DFT results

SrLiFeO₃ [P2/m, monoclinic] | DFT-PBEsol | lattice parameter a 5.945 Å | lattice constant b 3.427 Å | cell length c 7.919 Å | β (conventional cell) 108.6 degrees
Zn5S4Se [Cm], (010) surface, 7.7 Å film | DFT-PBE (remark: doubtful: it includes the strain energy of another functional's geometry) | surface energy per unit area 0.48 J/m2
BiTeCl [P63mc], sheet, 4 layers | PBE+D3(BJ) | cleavage energy 0.42 J/m2
rutile-type zirconium dioxide, neutral missing O atom, oxygen-rich, 24 atoms/cell | DFT-PBEsol | energy of formation 6.84 eV
HfSnO₄ [P2/c, monoclinic], (001) facet, 10.6 Å thick film | HSE06@PBE | IP 7.27 eV
Ni2GeSi [P21], (100) surface, 9.3 Å film | PET-OMat-S (machine-learned potential) | surface energy per unit area 0.56 J/m2
NbMo [Cmmm, orthorhombic], neutral missing Mo atom, -1.5% biaxial (100) strain, 32-atom supercell, Nb-rich conditions | DFT-PBE (remark: doubtful: it includes the strain energy of another functional's geometry) | energy of formation 3.20 eV
Pt5NiSi3 [Amm2], (010) surface, 16.9 Å film | DFT (r2SCAN) | density of electronic states g(E) within roughly 0.2 eV on either side of the Fermi level 0.222 states/eV per atom
PtPdSi₂ [Pmn2₁, orthorhombic], (100) facet, 7.1 Å thick film | DFT-PBE (remark: doubtful: it includes the strain energy of another functional's geometry) | surface energy per unit area 1.58 J/m2
CaTi₂O₄ [Cmcm, orthorhombic] | revPBE | density of electronic states g(E) within roughly 0.4 eV on either side of the Fermi level 0.427 states/eV per atom
ScAlN2 [P4/mmm] | DFT-PBE | calculated Eg (direct) 0.725 eV
WMo2S4Se2 [P3m1], As substituting for Se (next to 3 Mo), 1 in 8 | DFT-PBE (remark: doubtful: it includes the strain energy of another functional's geometry) | substitution energy 1.49 eV
In₂GaAlSb₂As₂ [Pmm2, orthorhombic] | DFT-PBEsol | ΔEf -0.15 eV atom⁻¹
Ta3SeS5, sheet | DFT-PBEsol (remark: doubtful: the cell and its end members may not have kept one structure) | alloy formation energy referenced to the corresponding TaS₂ and TaSe₂ sheets -2.533 meV/atom
In₃AlP₂As₂ [R3m, rhombohedral], Ge incorporated on the P sublattice (next to 1 Al and 3 In), 25% Ge-doped | DFT (r2SCAN) (remark: doubtful) | net spin magnetisation per cell 0.306 μ_B | max. atomic spin moment ms 0.089 μ_B
Sb2S2BrI [Pmn21], sheet, 2 layers | r2SCAN+rVV10 | calculated bandgap energy 1.93 eV
GeSi₃O₈ [C2, monoclinic], Ga incorporated on the Si sublattice (site 1 of 2), 1 in every 12 substituted | hybrid DFT (HSE06) | calculated maximum gap around the Fermi energy 5.872 eV | calculated E_gap (HOMO-LUMO) 0.370 eV | net spin magnetisation per cell 1 μ_B | max. atomic spin moment ms 0.231 μ_B
MgZn2S3 [R3m], (11-20) surface, 7.7 Å film | DFT-PBEsol | conduction band minimum below the vacuum level 3.39 eV
SnSi₃C₄ [P3m1, trigonal], Sc incorporated on the Sn sublattice, +1.5% biaxial strain in the (0001) plane (indexed on the ordered cell), 1 in 4 | DFT-PBE (remark: doubtful) | substitution energy -0.88 eV
Mn₃Ir [P6₃/mmc, hexagonal], (0001) facet, 8.0 Å thick film | DFT-PBE (remark: doubtful) | density of electronic states g(E) within roughly 0.2 eV on either side of the Fermi level 1.173 states/eV per atom
Sn₄S₂TeSe, 2D sheet | DFT (r2SCAN) | conduction band minimum below the vacuum level 3.37 eV
Cd₄Se₂STe [Pm, monoclinic] | PET-OMat-S (machine-learned potential) | transverse elastic wave velocity in the polycrystal 1.715 km s⁻¹ | θD^el 183.8 K
LiFeVO₄ [Cmcm, orthorhombic] | DFT (LDA) | calculated bandgap energy 0.00 eV
rock salt gallium(III) nitride, (001) facet, 10.6 Å thick film | DFT-PBEsol | surface energy per unit area 1.06 J/m2